Calculated properties

DFT (r2SCAN) run on Ta2MnRu3 in P4/mmm finished: Ta–Ru nearest-neighbor distance = 2.64 Å, Mn–Ru nearest-neighbor distance = 2.72 Å